Simulation summary

At the r²SCAN+rVV10 level, a Si dangling bond (backed by three C) near the interface of SiO2 on 4H-SiC(1-100) (0.2 Å into the 4H-SiC from interface 1, total charge 0, reaction: Si• + HF → Si-F + H) (remark: one path at one site in one model; the released atom ends up bonded, not free; a higher saddle may be missing; not checked against measurements) shows an energy of the transition state with respect to the neutral dangling bond plus free HF of 0.28 eV.